Calculated properties

Crystal	Symmetry	Case	Method	Remark	Result
Ag$_7$Cu	Cmmm, orthorhombic	neutral silver-site vacancy (V$_{\mathrm{Ag}}$) (next to 12 Ag), 32-atom supercell, Ag-rich conditions	LDA	doubtful: it includes the strain energy of another functional's geometry	defect formation enthalpy ΔH$_f$ 1.26 eV
Nb5S2	P-1	-	GFN1-xTB (tight binding)	doubtful: it relaxed to a cell whose proportions differ from the given one's by over 8%	average DOS within approximately ±0.4 eV of the Fermi level 2.188 states/eV per atom
RbSnBi	P6$_3$mc, hexagonal	aluminum replacing tin (Al$_{\mathrm{Sn}}$), site fraction 1/8	AM05	doubtful: it includes the strain energy of another functional's geometry	substitution energy 0.96 eV
RuIr	Cm, monoclinic	gold replacing ruthenium (Au$_{\mathrm{Ru}}$) (site 5 of 5), site fraction 1/15	PBEsol	-	average DOS within approximately ±0.4 eV of the Fermi level 0.955 states/eV per atom
Ta$_3$W$_2$Ru(110) surface	P4/mmm, tetragonal	slab thickness = 9.0 Å	r²SCAN	-	average DOS within approximately ±0.2 eV of the Fermi level 0.739 states/eV per atom
Zn$_3$GeTe$_2$F$_6$	C2, monoclinic	-	r²SCAN	-	E$_{form}$ -1.91 eV atom⁻¹
InGeGaTe$_3$	P3m1, trigonal	silicon replacing gallium (Si$_{\mathrm{Ga}}$), site fraction 1/4	PET-OMAD-S (machine-learned potential)	-	substitution energy 0.73 eV
TlGaF$_6$	R-3, rhombohedral	neutral thallium-site vacancy (V$_{\mathrm{Tl}}$), periodic cell with 32 atoms	r²SCAN	-	total magnetic moment per cell 3 Bohr magnetons; largest atomic spin magnetic moment 0.400 Bohr magnetons